{"formula": "vacuum-separated Hf0.5Zr0.5O2 (-111) slab containing 3 cation layers and constructed from the monoclinic structure (space group P21/c)", "case": "Hf and Zr in alternate planes, bare", "xc": "HSE06 on r2SCAN+rVV10 geometries", "remark": "this method missed its lab check; the k-mesh can miss a band edge", "ionization energy from the bulk VBM averaged over both surfaces [eV]": 7.89}